Calculations on Si-alloyed polar Pca2₁ Hf0.5Zr0.5O2 with Si on 6.25% of cation sites (in-plane cell vectors of the polar phase's (001) plane scaled by -2% biaxial strain, own orientation of lowest energy, one special quasi-random Hf15Zr15Si2O64 cell) with LDA (remark: not checked against measurements) yield a short lattice constant of the pseudocubic cell of 4.880 Å, an intermediate pseudocubic lattice constant of 5.053 Å and a longest edge of the pseudocubic cell of 5.122 Å. Calculations on an O atom (of a hydroxyl; neighbours Zn at 2.02 Å (which has 4 O), In at 2.23 Å (6 O), In at 2.50 Å (6 O); H at 0.993 Å; 0.99 Å from the defect) at interstitial H (charge +1; as a hydroxyl; nearest metals Zn at 2.1 Å, Zn at 2.4 Å, In at 2.6 Å, In at 2.7 Å and Zn at 2.7 Å) in amorphous In-Zn-O with In:Zn = 1:3 with r2SCAN ΔSCF (remark: a learned potential made the glass; includes a lasting rearrangement of the glass; without the cell's charged background, about 0.2 eV higher per unit of positive charge) yield an O 1s core-level binding energy shift relative to the O average in the defect-free film of 1.00 eV. Calculations on an oxygen–zirconium divacancy (VO–VZr) in monoclinic zirconia in P21/c, #14 (charge -3, spin 1/2, on the O site with 3 Zr at a mean 2.09 Å, about C1 symmetry, nucleus: Zr with 7 O at 2.06 to 2.28 Å, 3.39 Å from the atom with the most spin) with PBEsol on HSE06 geometries (remark: hardly checked against measurements for such a metal; the orbital term is left out, and may be large; the isotropic part lacks core polarization) yield a ⁹¹Zr anisotropic hyperfine coupling constant b (A∥ = a + 2b) of 0.59 MHz. Calculations on a surface In atom (bonded to 4 O, and to Cl of the adsorbate; 1.2 Å below the adsorbate-free surface's top heavy atom) beside intact adsorbed MoO2Cl2 on bare amorphous InGaZnO4 (coverage 0.86 per nm²) with HSE06 ΔSCF on r2SCAN+rVV10 geometries (remark: its lab check passed, but had no case like this; one small patch, and a learned potential made the glass; partly dissociated, with a bond stretched by over 18%; its calibration, in a metal, may not carry over; at best metastable, as a reacted form is lower) yield an In 3d5/2 core ionization energy (relative to the vacuum level of the surface with no adsorbate, calibrated using one experimental peak) of 450.93 eV. With LAK on r2SCAN geometries, we obtain for a Zn atom (bonded to 5 O at 1.94 to 2.18 Å) in amorphous In-Ga-Zn oxide (In:Ga:Zn = 2:2:1) (defect-free, quenched sample 2) (remark: such values missed their lab check; a learned potential made the glass) a C_Q(⁶⁷Zn) of 13.4 MHz. With rev-vdW-DF2, we obtain for O3 adsorbed on the bare (111) facet of Cu (molecular adsorbate, areal density 1.14 nm⁻²) (remark: at best metastable, as a reacted form is lower in r2SCAN+rVV10) a closest bonding distance of adsorbate O to surface Cu of 1.96 Å. With PBEsol + Boltzmann transport with a constant relaxation time, we obtain for LuNiSi2 in Cmcm, #63 (r2SCAN-optimized geometry with lattice parameters a < c < b) (remark: the same calculation in r2SCAN missed its lab check on Hall coefficients for a constant mean free path; a component's sign depends on the scattering that is assumed) an ordinary RH (B ∥ a, B → 0, 295 K) of 2.92 ×10⁻¹⁰ m³/C, a normal Hall coefficient at 295 K (low field along b, negative for n-type conduction) of -0.461 ×10⁻¹⁰ m³/C, an ordinary weak-field Hall coefficient at 295 K with the field along the c axis (negative for electron-like carriers) of 1.81 ×10⁻¹⁰ m³/C and a direction-averaged ordinary low-field Hall coefficient RH at 295 K (negative for electrons) of 1.43 ×10⁻¹⁰ m³/C. Calculations on the gas-phase ion-pair dissociation e⁻ + SiH3Br → SiH2Br⁺ + H⁻ + e⁻ with CCSD(T)//ωB97X-D3(BJ) (remark: not checked against measurements) yield a reaction threshold energy from thermochemistry at 0 K of 10.91 eV.